Calculated properties

| Crystal | Symmetry | Case | Functional | Result |
|---|---|---|---|---|
| Eu3Ta2O3N4 | I4/mmm | - | PBE | formation energy from the elements -1.88 eV/atom |
| LuOs2Si2 | I4/mmm | pair: Os Si | PET-MAD, in a cluster expansion on structures that the potential relaxed and DFT didn't | antisite fraction at 1000 K from an MLIP-based cluster expansion 0.0 %; chemical ordering energy from a cluster expansion fitted to a machine-learning potential 322 meV/atom |
| TaO2Cl | P21/m | - | r²SCAN+rVV10 | computed minimum vertical gap between the valence and conduction bands 3.34 eV |
| Heusler Cu2HfAl | Fm-3m | - | PBE | formation energy from the elements -0.33 eV/atom |